Computed values

Calculations on an O atom (bonded to 2 In and 1 Zn; 3.98 Å from the defect) at an O vacancy holding one H (charge +1; as H on metal; the missing O was bonded to 2 In, 1 Ga and 1 Zn; nearest metals Ga at 2.0 Å, In at 2.0 Å, In at 2.5 Å, Zn at 2.8 Å and Zn at 3.5 Å) in a-InGaZnO4 at a low density of 4.75 g/cm³ with r2SCAN (remark: not checked against measurements; a learned potential made the glass; without the cell's charged background, about 0.2 eV higher per unit of positive charge; with the core hole its sign may differ) yield an initial-state O 1s core-level binding energy shift relative to the O average in the defect-free film of 0.20 eV and an initial-state O 1s core-level binding energy shift relative to the same atom in the defect-free structure of 0.24 eV.